Computed values

Task: estimate the RPBE ΔSCF on r2SCAN+rVV10 geometries result for a surface Co atom (bonded to 9 Co, and to C and N of the adsorbate; level with the adsorbate-free surface's top heavy atom) beside the adsorbed product of the step aniline → NHPh* + H* (aniline dissociates at a bond to H) on bare Co(0001) slab (adsorbate coverage of 1.19 per nm²) (remark: its lab check passed, but had no case like this; its calibration, in a metal, may not carry over; the product may have lower forms; about the mean of a spin-split line).
Answer: binding energy Eb of the cobalt 2p3/2 level with respect to the Fermi energy after calibration to one experimental line 778.13 eV

Q: What does RPBE ΔSCF on r2SCAN+rVV10 geometries give for a surface Co atom (bonded to 7 Si, and to Si of the adsorbate; 0.6 Å below the adsorbate-free surface's top heavy atom) beside intact adsorbed SiH2 on adsorbate-free (111) surface of CoSi2 with Si/Co/Si as its top three atomic layers (adsorbate coverage of 0.91 per nm²) (remark: its lab check passed, but had no case like this; its calibration, in a metal, may not carry over)?
A: The binding energy Eb of the cobalt 2p3/2 level with respect to the Fermi energy after calibration to one experimental line is 778.49 eV.